Within DFT-PBE, Hg2Be (space group Amm2, No. 38) is found to have a ρ_calc of 10.30 g/cm³, an average nearest-neighbor distance of 2.557 Å, a unit-cell parameter a of 3.985 Å, a b-axis length of 2.851 Å, a cell parameter along the c axis of 23.29 Å and a Hg-site bond length averaged over the 12 nearest neighbours of 3.289 Å.
ZrTiSrBaO6 (space group F-43m, No. 216) (-1.6% biaxial strain in the (001) plane) was studied in DFT-PBEsol, where its ρ_calc equals 5.904 g/cm³, its average nearest-neighbor distance equals 2.130 Å, its minimum distance from Sr to its nearest neighbors equals 2.815 Å, its longest Sr–X distance (X = first-shell neighbor) equals 2.852 Å and its out-of-plane strain ε_⊥ for the (001) orientation equals 0.967 %.